DFT results

hydroxylated monoclinic HfO2(-111), with 2.3 terminal OH and 2.3 bridging OH per nm², surface O atom (bonded to H and Hf, and to Ge of the adsorbate; 0.2 Å above the adsorbate-free surface's top heavy atom) beside intact adsorbed GeCl4, coverage 0.76 per nm² / PBEsol ΔSCF on r²SCAN+rVV10 geometries (remark: its lab check passed, but had no case like this; at best metastable, as a reacted form is lower) / core-level O 1s binding energy (from the vacuum level of the adsorbate-free surface, calibrated to one measured line) 537.27 eV / core-level O 1s binding-energy shift (relative to the substrate's own line) 1.92 eV
heavily H-doped ZnO (P6₃mc) at a doping level of 5.9×10²⁰ cm⁻³ (1.39% of O replaced), non-SOC calculation, ordered array of neutral impurities, host at its undoped r2SCAN lattice constants / r2SCAN meta-GGA (remark: the same calculation in HSE06 missed its lab check) / optical effective mass along c (undoped host with as many electrons in rigid bands) 0.385 m_e / optical effective mass perpendicular to c (undoped host with as many electrons in rigid bands) 0.401 m_e
cubic diamond (C), substitutional Mo, charge 0, spin 1, about Td symmetry, nucleus: C with 4 C at 1.53 to 1.55 Å, 4.38 Å from the atom with the most spin, mean of 12 alike / PBEsol on HSE06 geometries / isotropic ¹³C hyperfine coupling a 1.01 MHz / axial ¹³C hyperfine coupling b (A∥ = a + 2b) 0.22 MHz / net spin on the atom (in its Voronoi cell) 0.001 electrons
α-Al2O3 [No. 167], Os dopant on an Al site, charge +1, spin 1, about C1 symmetry, nucleus: O with 3 Al at 1.85 to 2.00 Å and 1 Os at 1.99 Å, 1.99 Å from the atom with the most spin / PBEsol on HSE06 geometries (remark: not fully relaxed; the sign means little, as η is near 1) / quadrupole coupling eQVzz/h of ¹⁷O 3.70 MHz